Calculated properties

## a-InZnO (In:Zn = 1:5), O atom (bonded to 1 In and 3 Zn; 2.70 Å from the defect) at interstitial H (charge +1; as a hydroxyl; nearest metals Zn at 2.4 Å, Zn at 2.4 Å, Zn at 2.5 Å, In at 2.7 Å and Zn at 2.7 Å)
HSE06 on r2SCAN geometries results
remark: such values missed their lab check; a learned potential made the glass
¹⁷O NMR quadrupolar coupling parameter C_Q: -2.51 MHz

## the aqueous cleavage of the Ge-H bond of Ge(GeH3)3-H (a cluster model of germanium) by acid hydrolysis with H3O⁺, 3 further explicit waters, etchant at 1 mol/L, direct path with no adduct
ωB97M-V/C-PCM//B3LYP-D4 results
remark: this method missed its lab check; ωB97M-V's barriers for Ge and SiGe are far above those from measured etch rates
largest free energy barrier at 25 °C measured from the reactants or any preceding minimum: 156.3 kJ mol⁻¹
per-bond log10 TST rate (rate in s⁻¹) for 1 M etchant at T = 25 °C: -14.6

## clean Si-Co-Si trilayer-terminated CoSi2(111), surface Si atom (bonded to 3 Co and 2 Si, and to I and Ti of the adsorbate; level with the adsorbate-free surface's top heavy atom; one of 2 alike) beside intact adsorbed TiI4, 0.91 nm⁻² coverage
r2SCAN ΔSCF on r2SCAN+rVV10 geometries results
remark: its lab check passed, but had no case like this; partly dissociated, with a bond stretched by over 18%; at best metastable, as a reacted form is lower
BE(Si 2p3/2) relative to the Fermi edge with single-line experimental calibration: 99.12 eV
Si 2p3/2 BE shift from the substrate signal: -0.27 eV
initial-state term of ΔE_B(Si 2p3/2) relative to the substrate line: -0.12 eV
final-state contribution to the Si 2p3/2 core-level shift relative to the substrate peak: -0.15 eV

## bilayer of GaSe-type Ga2SSe (S-Ga-Ga-Se from the bottom) on H-MoTe2 in AbA BaaB stacking, stacking sequence read from the bottom up, capital letters denote anions, lattice-matched by strain
rev-vdW-DF2 results
remark: not checked against measurements
electrostatic potential jump from the vacuum below to the vacuum above: 249.5 mV
in-plane rigid-layer mode frequency: 14.5 cm⁻¹
layer-breathing mode (LBM) frequency for rigid layers: 26.7 cm⁻¹

## diamond-cubic Ge [Fd-3m], Pt on Ge's site, in its lowest form at each charge
r2SCAN meta-GGA results
remark: the spin is unsure
Ω_rel at q = 0: -1.2 Å3
minimum dE_f/dε over defect orientations for biaxial tensile strain in the (001) plane, charge state 0: -57 meV/%
largest (most positive or least negative) strain derivative of the formation energy among defect orientations, (001) biaxial tension, q = 0: 135 meV/%
strain derivative of the defect formation energy for uniaxial stress along [110] (tensile strain positive), charge state 0, minimum over defect orientations: -28 meV/%
strain derivative of the defect formation energy for uniaxial stress along [110] (tensile strain positive), charge state 0, maximum over defect orientations: 66 meV/%

## Cl2 on fluorinated r-SnO2(110) with terminal and bridging F densities of 4.7 and 4.7 nm⁻², adsorbed as the whole molecule, 0.78 per square nanometre
r2SCAN+rVV10 results
remark: not checked against measurements; the gap nearly closes, so it's sensitive to the cell and method; depends on the slab's thickness
adsorption energy (negative if bound): -0.35 eV

## hexagonal rhenium (Re) [No. 194], Nb diffusion by exchange with a vacancy, on the Re sublattice, in a pair with one Re vacancy
optB86b-vdW on r2SCAN geometries results
remark: the same calculation in r2SCAN missed its lab check on differences between solutes
E_a for diffusion, equilibrium c_v: 4.73 eV
activation energy for diffusion with a frozen-in vacancy concentration: 1.39 eV

## α-cristobalite SiO2(101) surface with 4.9 single silanol groups per nm², surface O atom (bonded to Si, and to Si of the adsorbate; 0.1 Å above the adsorbate-free surface's top heavy atom) beside the adsorbed product of the step O-SiHCl2* + NH3 → O-SiHCl(NH2)* + HCl (earlier: SiHCl3 binds at O-H and loses Cl as HCl), 0.61 nm⁻² coverage
r2SCAN+rVV10 results
remark: the product may have lower forms
internuclear distance of the oxygen-silicon bond: 1.61 angstrom
r(O_surf–Si_ads): 1.61 angstrom

## layered hexagonal Zn0.67Mg0.33O doped with 4.17 cat% Be, held flat, cell and ions relaxed to zero stress, single Zn30Mg16Be2O48 SQS cell
GGA-PBEsol results
remark: not checked against measurements
total energy relative to the wurtzite structure: 69.2 meV per formula unit

## a-InZnO (In:Zn = 5:1), O atom (bonded to 2 In and 1 Zn; 3.46 Å from the defect) at an O vacancy (charge +2; the missing O was bonded to 4 In; nearest metals In at 2.3 Å, In at 2.7 Å, In at 2.7 Å, In at 2.8 Å and In at 3.4 Å)
HSE06 on r2SCAN geometries results
remark: such values missed their lab check; a learned potential made the glass
¹⁷O NMR quadrupolar coupling parameter C_Q: 4.70 MHz

## O_i near the a-HfO2/a-In3GaZn2O8 interface, 1.0 Å from interface 1 inside amorphous HfO2, coordinated by 2 Hf + 1 O + 1 Zn in the +2 charge state and by 1 Hf + 1 In + 1 Zn in the -2 state
HSE06 hybrid DFT results
remark: one site in one model; the glass itself may hold the carrier; includes a wider rearrangement of the stack; the defect moves or rebonds away from this site; not converged with the cell's size; this method missed its lab check; includes rebonding
1D configuration coordinate offset ΔQ, charge states +2/+1: 19.7 amu^½ Å

## hydrogenated amorphous silicon carbide (SiC:H) with 42% H (modelled as Si40C44H60), reaction Si-C + H2S → Si-SH + H-C of one molecule with one Si-C bond, at the bond with the lowest transition state found
rev-vdW-DF2 on r2SCAN+rVV10 geometries results
remark: barely checked against measurements; the glass is a bond-switching model; probably about 0.2 eV too low, to judge by coupled cluster on molecules
activation energy relative to the molecule's lowest-energy state next to the bond: 1.00 eV